DFT results

With r2SCAN+U, we obtain for SrMn(PO4)2 [C2/m] (element: O) an O vacancy formation energy E_vac at the surface of 0.62 eV.